Simulation summary

Compound; Space group; Theory; Magnetic moment [μB per atom]
ferrous pyrophosphate; P2_1/c; DFT-PBEsol; 0.73
CeRu2Sb2; I4/mmm; DFT (LDA); 0.14